Simulation summary

formula, space group, system, functional, remark, result
In2AlGaTe4, P1, -, PET-OMAD-S (machine-learned potential), -, Hill shear modulus 11.86 GPa; Young's modulus E in the Hill approximation 29.92 GPa; Poisson's ratio (Voigt–Reuss–Hill average) 0.262; polycrystalline longitudinal elastic wave velocity vl 2.499 km/s; vt (polycrystal) 1.420 km/s; elastic Debye temperature θD 152.1 K
ordered ScTe0.5Se0.5, "P-6m2, #187", -, DFT (r2SCAN), -, ΔEf -1.56 eV/atom
Y3As2Se, "C2/m, #12", -, OFR2, -, volume per atom 23.7 Å3/atom
Li2BeSi, "F-43m, #216", -, GW (G0W0@HSE06), -, theoretical VBM–CBM gap 0.86 eV
Ni2CuSn, "I-4m2, #119", -, DFT (r2SCAN), -, theoretical VBM–CBM gap 0.00 eV
AlGa3SiO8, "Cm, #8", -, DFT (PBEsol), -, vt (polycrystal) 4.298 km/s; elastic Debye temperature θD 656.9 K
Mo6Mn4CoPd, "I4/mmm, #139", keeping the V6Mn4CoPd lattice, DFT (r2SCAN), doubtful, electronic density of states near the Fermi level (within about 0.4 eV) 1.126 states/eV per atom; spin polarisation in the vicinity of the Fermi level 28.62 %; largest on-site spin moment 2.329 μB
Ag6N2O6SeS, "R3, #146", -, DFT (PBEsol), -, me* 0.63 m_e
Au2ZnSiO4, "I-4, #82", keeping the Ag2ZnSiO4 lattice, DFT (r2SCAN), -, electronic density of states near the Fermi level (within about 0.2 eV) 0.412 states/eV per atom
Ni8B3C, "P422, #89", -, SevenNet-l3i5 (machine-learned potential), -, single-crystal elastic constant C44 52.06 GPa; Poisson's ratio (Voigt–Reuss–Hill average) 0.367; polycrystalline longitudinal elastic wave velocity vl 6.582 km/s; vt (polycrystal) 3.017 km/s; elastic Debye temperature θD 492.2 K
Ca3WO6 (tricalcium tungstate), "P21/c, #14", -, DFT (r2SCAN), -, frequency of the lowest Γ-point optical mode (negative values denote imaginary frequencies) 76.75 cm-1
LaNaO2, R-3m, on the lattice of LaCuO2, WC, -, theoretical smallest direct gap 1.766 eV
CGeSi4, "P3m1, #156", -, hybrid DFT (HSE06), -, Hill shear modulus 73.08 GPa; Young's modulus E in the Hill approximation 178.8 GPa; single-crystal elastic constant C11 194.0 GPa; single-crystal elastic constant C12 57.00 GPa; single-crystal elastic constant C13 51.24 GPa; single-crystal elastic constant C33 271.1 GPa
Mg7HgO8, Cmmm, -, HSE06+BSE, -, refractive index at 589 nm including excitonic effects 2.032
SrB2O4 (strontium metaborate), "Cccm, #66", keeping the CaB2O4 lattice, B3LYP, -, theoretical smallest direct gap 7.758 eV
HfFeIrTl, F-43m, -, TM, -, ΔEf -0.13 eV/atom
CaPt3P, "P4mm, #99", -, DFT (PBEsol), -, ΔEf -0.89 eV/atom
Ti2Nb2N3, "I4/mmm, #139", -, DFT (PBEsol), without LO-TO splitting, top zone-centre optical mode 622 cm-1
LaScZn2, "P4/mmm, #123", -, DFT-LDA, -, electronic density of states near the Fermi level (within about 0.2 eV) 1.046 states/eV per atom; average band velocity magnitude at EF 2.734 10⁵ m/s
AgSbSe2 (silver antimony selenide), "Pnma, #62", -, DFT (PBEsol), -, volume per atom 25.8 Å3/atom
Bi2RuAlO6, "R-3, #148", -, DFT (PBEsol), -, polycrystalline longitudinal elastic wave velocity vl 5.072 km/s; vt (polycrystal) 2.525 km/s; elastic Debye temperature θD 373.9 K
Ta2AuSi, "P4/mmm, #123", -, DFT (PBEsol), doubtful, c-axis unscreened plasma energy 3.881 eV
La2Rh4NiPdB2, "I4/mmm, #139", -, HISS, -, frequency of the lowest Γ-point optical mode (negative values denote imaginary frequencies) 69.56 cm-1
HfFeIrAl, "F-43m, #216", -, DFT (PBEsol), -, polycrystalline longitudinal elastic wave velocity vl 5.323 km/s; vt (polycrystal) 2.979 km/s; elastic Debye temperature θD 406.5 K